Calculated properties

| crystal | space group | case | functional | remark | result | experiment |
|---|---|---|---|---|---|---|
| KLaIn2Cl6 | R3 | - | B3PW91 | - | computed direct gap Eg,dir 5.217 eV | - |
| AgZnSeH | R-3m | at the lattice parameters of NaZnSeH | mBJ | - | computed direct gap Eg,dir 2.627 eV | - |
| Rb2UBr6 | Fm-3m | - | PBEsol+SOC | - | net magnetization 0.2 μB per atom | - |
| Sc3Ni4Zn2 | C2/m | - | r2SCAN | - | K0 116 GPa | - |
| ordered ScTa0.5Nb0.5O4 | Pnc2 | - | r2SCAN | - | electron band mass 1.58 m_e | - |
| FeNiAl2 | P4/mmm | - | PBEsol | - | cell volume per atom 12 Å3/atom | - |
| SnP4S7 | P-3m1 | - | rev-vdW-DF2 | - | DOS near EF (about ±0.4 eV) 0.266 states/eV per atom | - |
| AgCu8 | C2/m | - | LDA | doubtful: it includes the strain energy of another functional's geometry | formation energy from the elements 0.1 eV/atom | - |
| CO2 | P4_2/mnm | under an applied pressure of 1 GPa | vdW-DF3-opt1 | - | lowest Γ-point phonon frequency excluding acoustic modes (imaginary reported as negative) 121.8 cm-1 | - |
| BaPtCdGa2 | I-4m2 | - | PBEsol | - | formation energy from the elements -0.5 eV/atom | - |
| Sc2Se2Te | Immm | under biaxial strain of +1% in the (001) plane, other dimensions fixed | r2SCAN | - | electron band mass 0.64 m_e | - |
| double perovskite Cs2NaYbCl6 | - | - | HSE06 | - | electron band mass 0.38 m_e | - |
| InAl4NAs4 | R3m | - | PET-OMat-S (machine-learned potential) | - | formation energy from the elements -0.3 eV/atom | - |
| Ta3CP | Cmcm | - | PBEsol | - | formation energy from the elements -0.8 eV/atom | - |
| SrPbO3 | I4/mcm | - | PBEsol | - | lowest Γ-point phonon frequency excluding acoustic modes (imaginary reported as negative) -125.9 cm-1 | - |
| Ta2ReS4Se2 | P3m1 | - | rVV10 | - | computed VBM–CBM gap 0.0 eV | - |
| RuPdSb | F-43m | - | AM05 | - | cell volume per atom 18 Å3/atom | - |
| Nb5Cr2 | R-3m | - | PET-OMat-S (machine-learned potential) | - | cell volume per atom 16 Å3/atom | - |
| NaRhSe2 | R-3m | - | DD-r2SCANH | - | computed VBM–CBM gap 1.3 eV | - |
| CGa4I6O | R3m | under an applied pressure of 1 GPa | vdW-DF3-opt2 | - | cell volume per atom 32 Å3/atom | - |
| Sn3Br8 | P2_1/c | - | r2SCAN | - | computed direct gap Eg,dir 1.406 eV | - |
| Kr | Fm-3m | under an applied pressure of 4 GPa | LDA | - | K0 29 GPa | Kr (fcc, Fm-3m) at ambient pressure: bulk modulus = 3.61 GPa (low temperature) |
| CaSbO3 | R-3 | +3% shear strain between [11-20] and [0001] | r2SCAN | - | threshold energy for strong absorption (10 per micrometer) 2.475 eV; R at 589 nm 20.45 %; n at 589 nm 2.651; k (589 nm) 0.002; n at 193 nm 2.017; k (193 nm) 1.051 | - |
| FeNbF6 | Fm-3m | - | r2SCAN | - | largest atomic spin magnetic moment 3.696 Bohr magnetons | - |